Q: What does HSE06 give for V_O near the a-SiO2/β-Ga2O3(010) interface (distance to interface 1 = 0.4 Å, in a-SiO2, nearest neighbors 2 × Ga, 1 × Si) (remark: one site in one model)?
A: The net spin moment (charge state +1) is 1 μB, the shortest distance across the vacancy, Ga-Ga (charge state +1) is 3.00 Å and the largest Hirshfeld spin of one atom, on Ga (charge state +1) is 0.57 μB.

Task: estimate the r2SCAN molecular dynamics result for one impact of a neutral 50 eV Ar atom on amorphous SiO2 with 2.1 OSiMe3/nm² and 2.1 OH/nm² (incident along the surface normal, aim point 0.1 Å from the topmost Si, trajectory 1.55 Å from one H (1.8 Å above the top) and 1.67 Å from another H (1.9 Å above the top), T = 0 K) (remark: one trajectory, not a mean; a learned potential made the glass).
Answer: greatest depth of the Ar (below the host's highest atom, negative above it) -1.03 Å, closest approach of the projectile to any C atom 1.96 Å, closest approach of the projectile to any H atom 1.84 Å, closest approach of the projectile to any O atom 2.79 Å and closest approach of the projectile to any Si atom 1.37 Å

Task: estimate the PBEsol result for the band of the Ti-O stretch of O bonded to two Al and Ti (mixed with the Al-O stretch of O bonded to two Al and Ti; one mode per cell) at the reacting site after the step O-SiMe3* + TiCl4 → O-TiCl3* + SiMe3Cl (earlier: SiMe3(NMe2) binds at O-H and loses NMe2 as HNMe2) on hydroxylated α-Al2O3(0001) (15.3 bridging OH/nm²) (1.4 nm² per periodic cell) (remark: such values missed their lab check in r2SCAN+rVV10; the product may have lower forms).
Answer: harmonic wavenumber 752 cm-1

Q: What does DD-r2SCAN give for a N(Si)-Pt(Si) pair in Si-I (net magnetization 0 μB (q = +1), 1 μB (q = 0)) (remark: one charge is never the lowest (negative U))?
A: The transition level above valence band (+1/0) is 0.51 eV and the transition level below conduction band (+1/0) is 0.64 eV.

Task: estimate the r2SCAN+rVV10 result for a gain peak (mostly the symmetric C-H stretch of CH2 bonded to C and Ru) in the infrared difference spectrum (after less before, reacting groups only, field normal to the surface, 20 cm-1 line width) of the step Ru(dmbd)(CO)3 → Ru(dmbd)(CO)2* + CO* (dmbd = 2,3-dimethylbutadiene) on pristine W(110) slab (1.1 nm² per periodic cell) (remark: such values missed their lab check in r2SCAN+rVV10; the product may have lower forms).
Answer: harmonic wavenumber 3118 cm-1

Q: What does harmonic transition-state theory on RPBE//rev-vdW-DF2 give for CH3CHCH2(ads) → CH3CCH2(ads) + H(ads) on Al/Cu-terminated θ-CuAl2(101) (remark: the reactant is unbound in this method, so this means little)?
A: The log10 of the forward rate constant in s⁻¹ (200 °C) is 0.9, the log10 of the forward rate constant in s⁻¹ (300 °C) is 3.0 and the log10 of the forward rate constant in s⁻¹ (400 °C) is 4.5.

Task: estimate the r²SCAN result for a N(O) center in hexagonal La2O3 (spin-polarized, total moment 0 μB at charge state +1 and 1 μB at charge state 0, not the lowest-energy structure but a metastable one at charge state 0) (remark: one charge is never the lowest (negative U); the host also self-traps holes; such barriers missed their lab check, and real ones can be far lower).
Answer: classical capture barrier from the configuration-coordinate curves (hole capture at charge 0) 2.22 eV

Task: estimate the r2SCAN-D4/SMD//B3LYP-D4 result for the aqueous cleavage of the Sn-O bond of Sn(OH)3-OIn(OH)2(H2O) (a cluster model of an oxide of In, Ga, Zn or Sn, such as IGZO or ITO) by acid hydrolysis with H3O⁺ (reactants plus 3 explicit H2O, etchant conc. 1 M, hydrolysis route) (remark: this method missed its lab check; the change with temperature is unreliable; the metal has fewer neighbors than in many solids, so may react far more easily than its film; the metal may hold too few waters; ωB97M-V's barriers on metals are below measured ones; forms with a further bridge, which can be much lower, were left out).
Answer: log10 of the Eyring rate per bond in s⁻¹ (80 °C, 1 mol/L of etchant) 5.2 and log10 of the Eyring rate per bond in s⁻¹ (160 °C, 1 mol/L of etchant) 6.5